Formula, Space group, Theory, Result
AgCu₁₀La, Pmmm, r2SCAN, n(Ag 4d) per atom summed over filled states 9.9; barycentre of the filled part of the Ag 4d band referenced to the Fermi energy -4.64 eV
Mn3Sb(PO4)4, Pm, r²SCAN+U, n(Mn 3d) per atom summed over filled states 5.1; centroid of the occupied Mn 3d PDOS (E_VBM = 0) -3.14 eV; n(Sb 5s) per atom summed over filled states 0.8; centroid of the occupied Sb 5s PDOS (E_VBM = 0) -12.10 eV; n(Sb 5p) per atom summed over filled states 1.1; centroid of the occupied Sb 5p PDOS (E_VBM = 0) -8.65 eV